compound, method, remark, result
NbGa3 (112) covered by Ta (100), r²SCAN+rVV10, -, ideal work of separation 3.53 J/m²; minimum distance across the interface d_min 2.55 Å; contact potential difference Φ(film) − Φ(substrate) -0.43 eV
ScGa3/AlGaN2 (000-1) Schottky junction, r²SCAN with HSE06 band edges, this method failed its lab check, electron injection barrier 1.87 eV; hole injection barrier 2.31 eV
Cr3Si on Si(110), r²SCAN with HSE06 band edges, -, electron injection barrier 0.37 eV; hole injection barrier 0.75 eV
1L WSe2 on a NiAl (110) electrode, r²SCAN+rVV10, -, Wad (unrelaxed) 0.595 J/m²; height of the monolayer above the substrate surface 2.573 Å; contact work function 4.893 eV; shift of the vacuum level caused by the 2D overlayer -0.678 eV
amorphous Ti0.7Nb0.3O1.56N0.39/GaN, DFT (r2SCAN), a learned potential made the glass, ρ (insulator) 3.810 g cm⁻³; ion-clamped dielectric constant of the insulator 5.602
TmNiSb (110) covered by NdSe (100), r²SCAN+rVV10, -, minimum distance across the interface d_min 2.70 Å; interfacial dipole shift -1.42 eV
Ag(111) on Li2SiO3(100) (lithium metasilicate structure), r²SCAN+rVV10, this method failed a lab check: a work of adhesion's change between two substrates, ideal work of separation 0.46 J/m²; Wad (capped at 2γ_metal) 0.46 J/m²; Young's contact angle 129 deg
PdCu3 (100)/Y2Ti2O7 (100), r²SCAN+rVV10 with HSE06 band edges, this method failed a lab check: a barrier's change between two metals on one substrate, electron injection barrier 1.40 eV; hole injection barrier 3.10 eV